Simulation summary

[optB88-vdW//rev-vdW-DF2] adsorbed SiClI2 on Si-terminated CoSi2(111) (remark: the same calculation in rev-vdW-DF2 missed its lab check): formation energy (gas-phase reference states: HCl, SiH4, HI, H2) = -3.50 eV
[rev-vdW-DF2] adsorbed SiF2N(CH3)2 on silicon-terminated MoSi2(10-11) (hexagonal polymorph) (remark: this method missed its lab check): E_form relative to CH4, NH3, SiH4, HF and H2 gases = -2.52 eV